DFT results

Calculations on Ca5Pd4 (Pnma) with DFT-r2SCAN yield an atomic volume of 24 Å3/atom. With r²SCAN+U+rVV10, we obtain for AgMnScBr6 (#163) an atomic volume of 27 Å3/atom. Calculations on LaNiAuSn2 (#129) with DFT-r2SCAN yield an atomic volume of 22 Å3/atom. Calculations on Na2HoErS4 (#10) with DFT-r2SCAN yield an atomic volume of 22 Å3/atom. With DFT-r2SCAN, we obtain for Sn7Cl2F12 (P-6) an atomic volume of 18 Å3/atom. Calculations on Hf3IrAl3Ge2 (P-62m) with DFT-r2SCAN yield an atomic volume of 17 Å3/atom. Calculations on RbTmZnTe3 (#63) with r²SCAN+rVV10 yield an atomic volume of 33 Å3/atom. With r²SCAN+rVV10, we obtain for Rb3AlAs2 (#72) an atomic volume of 34 Å3/atom. With DFT-r2SCAN, we obtain for NiPt6Cu5 (#10) an atomic volume of 13 Å3/atom. Calculations on LaNi2Ge2 (#129) with DFT-r2SCAN yield an atomic volume of 17 Å3/atom. With DFT-r2SCAN, we obtain for K2MgO2 (#72) an atomic volume of 17 Å3/atom. Calculations on TaIrAl (#189) with DFT-r2SCAN yield an atomic volume of 16 Å3/atom.